Computed values

Calculations on antisite Si on the C sublattice in 4H-silicon carbide (4H polytype, charge +1, spin 1/2, on the quasi-cubic site of C, about C1 symmetry, nucleus: C with 4 Si at 1.85 to 1.90 Å, 3.18 Å from the atom with the most spin) with r2SCAN on HSE06 geometries (remark: in a test radical the isotropic part was over 25% off the all-electron value) yield an isotropic HFCC for ¹³C of 6.44 MHz and an anisotropic ¹³C HFC A_aniso (A∥ = A_iso + 2A_aniso) of 3.84 MHz.
Calculations on a surface Ru atom (bonded to H and 9 Ru, and to C of the adsorbate; level with the adsorbate-free surface's top heavy atom; one of 2 alike) beside reacted HfCp2Cl2 (split into C10H10ClHf (on Ru) and Cl (on Ru)) on Ru(0001) (clean surface) (coverage 0.99 × 10¹⁴ cm⁻²) with r2SCAN on r2SCAN+rVV10 geometries (remark: other products may be lower) yield a ground-state q_Bader(Ru) of 0.00 e and a Q_Bader of Ru (final state, incl. core-hole charge) of -0.27 e.
With PW6B95-D3(BJ)//ωB97X-D3(BJ), we obtain for the gas-phase reaction Mo(CO)5 + SiF(OH)(OSiH3)2 → MoH(OSiF(OSiH3)2)(CO)5 (second reactant: a molecular model of a silanol beside a fluoride; surface modeled: silica) (remark: not checked against measurements; the product's new H bridges the metal and a ligand's carbon) a ΔH_rxn at 298 K of 18.2 kJ mol⁻¹.
Calculations on FC6H4NH2 adsorbed on bare W(110) slab (A = 1.13 nm² per cell) with r2SCAN+rVV10 yield a Δμz of the cell on adsorption, with z along the outward normal and positive meaning positive end outward of 0.60 e Å, a work function change upon adsorption of -0.97 eV, an adsorption-energy ZPE correction of -0.07 eV and an entropy change on adsorption (harmonic approximation, 250 °C, 1 bar) of -220 J/(mol K).
Calculations on the Σ21 (111) twist grain boundary in rock-salt MgO with HSE (remark: not checked against measurements) yield a GBE (grain boundary energy) of 1.420 J/m2.
With PBE0-D3(BJ)//ωB97X-D3(BJ), we obtain for the gas-phase ion-pair formation e⁻ + BEtCl → BEt⁺ (rearranged) + Cl⁻ + e⁻ (remark: not checked against measurements) a reaction threshold energy from thermochemistry at 0 K of 9.05 eV.
Calculations on the CHCHCHCHCHC* fragmentation step giving CHCHCH* + CHCHC* on a TiN(100) slab with an N/Ti mixed termination with optB88-vdW//rev-vdW-DF2 (remark: not checked against measurements) yield a ΔrE for separately adsorbed species of 1.28 eV.
With PBE0-D3(BJ)//ωB97X-D3(BJ), we obtain for the homogeneous gas reaction in which RhCl₃ and AlH(CH₃)₂ swap ligands to yield RhHCl₂ and Al(CH₃)₂Cl (remark: not checked against measurements; a ground state's spin is unsure) a ΔH_rxn at 298 K of -197.9 kJ mol⁻¹.
With transition-state theory on ωB97M-V//PBE0-D3(BJ), we obtain for the gas-phase reaction Ti(NEt2)4 → Ti(NHEt)(NEt2)3 + C2H4 (remark: not checked against measurements) a log10 k_uni (s⁻¹) in the high-pressure limit at 200 °C of -16.3, a log10 k_uni (s⁻¹) in the high-pressure limit at 300 °C of -11.1 and a log10 k_uni (s⁻¹) in the high-pressure limit at 400 °C of -7.5.
Calculations on NH₃-induced splitting of Ge(OH)₃-OGe(OH)₃ (GeO₂ model cluster) at its Ge–O bond under aqueous conditions (plus 3 explicit H2O, etchant conc. 1 M, proceeding associatively) with ωB97M-V/SMD//B3LYP-D4 (remark: this method missed its lab check) yield a G(INT3, adduct) − G(separated reactants) at 25 °C of 34.9 kJ mol⁻¹, a ΔG_TS4 relative to the sum of the isolated reactants (Ge-O scission, T = 25 °C) of 36.5 kJ mol⁻¹ and a G_rel of the product complex (25 °C, reference: infinitely separated reactants) of 9.7 kJ mol⁻¹.
Calculations on W-site Sb in amorphous WN (site-averaged) with r²SCAN (remark: a learned potential made the glass) yield an electrons lost by Sb according to Bader charge analysis of 0.98 e, an atomic volume of Sb from Bader analysis of 16.9 Å³, a magnetic moment per Sb atom of 0.0 μB and a shortest interatomic distance from Sb of 2.12 angstrom.
Calculations on iron (Im3̄m) (under (112)[1̄1̄1] shear, all other stress components relaxed) with r²SCAN (remark: functionals differ widely for this metal) yield a true shear stress at a shear strain of 18.9% of 4.50 GPa, a true shear stress at a shear strain of 21% of 4.41 GPa and a true shear stress at a shear strain of 24.5% of 3.87 GPa.